Calculated properties

When NbWCr2N2 (P4mm) is calculated with PET-OMat-S (machine-learned potential), the total energy with respect to the P4/nmm configuration with 50% unlike-atom pairs is 0.873 meV per atom.